DFT results

We ran PBEsol on rescaled r²SCAN geometries on a suspended (0001)-oriented film, 1.3 nm in thickness, of TaN (tantalum(III) nitride) (space group P-6m2) (9 atomic layers, Ta-terminated on both sides, ordered O adlayer of 6.7 atoms/nm² on the top surface) (remark: not checked against measurements) and found that its surface binding energy per adsorbed O atom with respect to ½ O2 (negative if favourable, not ZPE-corrected) is -5.55 eV.
We ran PBEsol on rescaled r²SCAN geometries on a suspended (100)-oriented film, 1.75 nm in thickness, of CoSi (cobalt monosilicide) (space group P213) (32 atomic layers thick, Co/Si termination on both sides, each cut 0.87 Å above the adjacent Co/Si layer, ordered O adsorption on the top side at a coverage of 5.2 atoms/nm²) (remark: not checked against measurements) and found that its surface binding energy per adsorbed O atom with respect to ½ O2 (negative if favourable, not ZPE-corrected) is -2.73 eV.
We ran PBEsol on rescaled r²SCAN geometries on a suspended (100)-oriented film, 1.22 nm in thickness, of PtAl intermetallic (space group P213) (10 atomic layers thick, Al/Pt termination on both sides, each cut 0.92 Å above the adjacent Al/Pt layer, ordered O adsorption on the top side at a coverage of 4.2 atoms/nm²) (remark: not checked against measurements) and found that its surface binding energy per adsorbed O atom with respect to ½ O2 (negative if favourable, not ZPE-corrected) is -2.74 eV.
When a suspended (11-20)-oriented film, 0.68 nm in thickness, of Ru (elemental ruthenium) (space group P63/mmc) (5 atomic layers thick, top surface covered by an ordered oxygen overlayer at 5 atoms nm⁻²) is calculated with PBEsol on rescaled r²SCAN geometries (remark: not checked against measurements), the surface binding energy per adsorbed O atom with respect to ½ O2 (negative if favourable, not ZPE-corrected) is -2.73 eV.